Task: estimate the HSE06 result for Na2Sb2STe2Se in P1.
Answer: volume 31 Å³/atom

Q: What does MS-PBEl give for Bi1 I3 Zn3 in #6?
A: The electron effective mass is 0.08 m_e.